First-principles data

1. melt-quenched amorphous InGaZnO₄ (quench rate 3 K/ps), In atom (with a share of the trapped electrons; neighbours O at 2.14, 2.18 and 2.29 Å; nearest metal In at 2.84 Å; 3.81 Å from the defect) at an O vacancy holding one H (charge -1; as H on metal; the missing O was bonded to 1 In, 1 Ga and 2 Zn; nearest metals Zn at 1.6 Å, Zn at 1.9 Å, Ga at 2.2 Å, In at 2.6 Å and Ga at 3.0 Å): r2SCAN ΔSCF (remark: not checked against measurements; a learned potential made the glass; metals trap two of the electrons, and in HSE06 such forms are almost never as stable as charge +1; without the cell's charged background, about 0.2 eV higher per unit of positive charge) ΔBE(In 3d) relative to the In mean in the defect-free film -0.31 eV